DFT results

Na2Li3AuO4 (C2/m) by r²SCAN → electron mass (at 8° from [101]) 0.70 m_e, electron mass (along b) 2.1 m_e, electron mass (at 5° from [10−1]) 6.1 m_e
Sr2ScTaS6 (P21/c) by r²SCAN → electron mass (at 4° from the normal to the ab plane) 0.33 m_e, electron mass (along b) 0.53 m_e, electron mass (at 4° from a) 0.61 m_e
RbCoTeO6 (P312) by r2SCAN+U → electron mass (in the ab plane) 6.2 m_e, electron mass (along c) 14 m_e
Ba2S3 (I41md) by r2SCAN+rVV10 → electron mass (in the ab plane) 0.53 m_e, electron mass (along c) 24 m_e
CsCdAuS2 (Cmme) by r2SCAN+rVV10 → electron mass (along b) 0.32 m_e, electron mass (along a) 0.47 m_e, electron mass (along c) 0.50 m_e
Zn7O2(AsO6)(AsO4) (Imma) by r²SCAN → electron mass (along a) 0.27 m_e, electron mass (along b) 0.28 m_e, electron mass (along c) 0.29 m_e
CdRhTeO6 (P-31c) by r²SCAN → electron mass (in the ab plane) 4.8 m_e, electron mass (along c) 13 m_e
AgTeO4 (C2/c) by r²SCAN → electron mass (along a) 0.84 m_e, electron mass (along b) 3.0 m_e, electron mass (normal to the ab plane) 3.3 m_e
Ca2RuP4 (P21/c) by r²SCAN → electron mass (at 11° from a) 0.19 m_e, electron mass (at 11° from the normal to the ab plane) 0.50 m_e, electron mass (along b) 1.3 m_e
ZrGeTe3Se (Cmc21) by r2SCAN+rVV10 → electron mass (along a) 0.32 m_e, electron mass (along b) 0.61 m_e, electron mass (along c) 0.64 m_e
MnSe3O9 (Cc) by r2SCAN+U → electron mass (along c) 2.3 m_e, electron mass (normal to the bc plane) 47 m_e
Gd2Ti2O7 (C2/m) by r²SCAN → electron mass (at 37° from a) 5.8 m_e, electron mass (at 37° from the normal to the ab plane) 10 m_e, electron mass (along b) 17 m_e
LiFeGaF6 (P42nm) by r2SCAN+U → electron mass (in the ab plane) 0.61 m_e, electron mass (along c) 0.56 m_e
BiInTeO6 (P-31c) by r²SCAN → electron mass (in the ab plane) 0.46 m_e, electron mass (along c) 0.71 m_e
K3LaBi2S6 (C2/m) by r2SCAN+rVV10 → electron mass (along a) 0.58 m_e, electron mass (along b) 0.60 m_e, electron mass (normal to the ab plane) 14 m_e
AuPuBr4 (C2/c) by r2SCAN+rVV10 → electron mass (along a) 26 m_e
C4H3N3O4Zn (Pca21) by r2SCAN+rVV10 → electron mass (along c) 18 m_e, electron mass (along b) 26 m_e, electron mass (along a) 50 m_e
Fe2CrO5 (Cmcm) by r2SCAN+U → electron mass (along a) 9.1 m_e, electron mass (along c) 19 m_e, electron mass (along b) 33 m_e
olivine Mn2GeS4 by r²SCAN → electron mass (along b) 0.90 m_e, electron mass (along c) 1.5 m_e, electron mass (along a) 4.6 m_e
K2SiO2(NH2)2 (P21/c) by r²SCAN → electron mass (at 6° from [10−1]) 0.50 m_e, electron mass (across that direction) 0.48 m_e
SrCuCmSe3 (Cmcm) by r2SCAN+rVV10 → electron mass (along a) 0.46 m_e, electron mass (along b) 0.97 m_e, electron mass (along c) 1.1 m_e
ordered Ba0.5Sr0.5Y2O4 (Pmc21) by r²SCAN → electron mass (along a) 0.43 m_e, electron mass (along b) 1.3 m_e, electron mass (along c) 1.3 m_e
MgIn2(BO3)2 (P-1) by r²SCAN → electron mass (at 8° from [1−1−1]) 0.61 m_e, electron mass (at 5° from a) 0.72 m_e, electron mass (at 12° from [01−1]) 2.0 m_e
PdIr2S4 (Pnma) by r²SCAN → electron mass (along b) 0.68 m_e, electron mass (along a) 0.99 m_e, electron mass (along c) 1.5 m_e